First-principles data

DFT-HSE06 predicts that BaCaSi in #62 has a net magnetic moment of 0.00 μB per atom.
r2SCAN+rVV10 gives K2Si2S5 in #15 a formation energy of -1.17 eV per atom.
DFT-r2SCAN predicts that Sc2Mo in #63 has a width of the hyperbolic range of photon energy of 0.00 eV, a chroma C* of 2, a lightness L* of 76, a redness a* of 1, a yellowness b* of -2 and a least plasma energy over polarisations of 1.74 eV.
DFT-r2SCAN gives MgAs2O6 in P-31m a density of 5.00 g/cm³, an energy above competing phases of -49 meV/atom and a cohesive energy of 4.49 eV/atom.
DFT-r2SCAN gives MgMn2As2 in #164 a free path beyond which half of the heat is carried at 300 K by the Boltzmann equation in r2SCAN of 10.4 nm and a share of the heat-carrying phonons' scattering that is by four-phonon collisions at 300 K by the Boltzmann equation in r2SCAN of 9.3 %.
DFT-r2SCAN gives N-Nb2O5 in C2/m a calculated band gap of 2.14 eV. Measurements on Nb2O5 (amorphous) find a band gap of 3.4 eV.
DFT-HSE06 gives tristrontium aluminate in #4 (remark: without LO-TO splitting) a highest zone-center phonon frequency of 854 cm⁻¹.
DFT-r2SCAN predicts that Ce2NiRu3Si4 in P-4m2 has a bulk modulus of 134 GPa.
r2SCAN, with independent particles gives ZrCr2 in #63 a film's extinction coefficient k at 193 nm of 2.22 and a film's refractive index n at 193 nm of 1.04.
DFT-HSE06 predicts that LiNbO3-type ZnGeO3 in R3c has a net magnetic moment of 0.00 μB per atom.
r2SCAN+U with the gap of HSE06, with independent particles predicts that Lu2CuO4 in #139 has a film's extinction coefficient k at 193 nm of 0.18 and a film's refractive index n at 193 nm of 2.36.
DFT-HSE06 predicts that HgCdTeSe in #160 (temperature: 300) (remark: k-mesh untested) has a lattice thermal conductivity in its best direction at 300 K by the Boltzmann equation in HSE06 of 2.02 W/(m K), a mean lattice thermal conductivity with one isotope of each element at 300 K by the Boltzmann equation in HSE06 of 1.92 W/(m K), a lattice thermal conductivity along a at 300 K by the Boltzmann equation in HSE06 of 2.02 W/(m K), a lattice thermal conductivity along b at 300 K by the Boltzmann equation in HSE06 of 2.02 W/(m K) and a lattice thermal conductivity along c at 300 K by the Boltzmann equation in HSE06 of 1.70 W/(m K).
DFT-HSE06 gives MgCr2Nb2S8 in #44 a calculated least direct gap of 1.27 eV.
DFT-r2SCAN gives Ba2HfO4 in I4/mmm a volume of 16.7 Å³ per atom.
PBEsol, for one domain at 0 K predicts that Mg3Ge9B36C in #160 has a size of the longitudinal piezoelectric coefficient d along c of 6.4 pC/N.
DFT-r2SCAN predicts that ErFe6Ge6 in #191 has a density of 8.45 g/cm³, an energy above competing phases of -6 meV/atom and a states at Fermi level of 0.40 per eV per atom.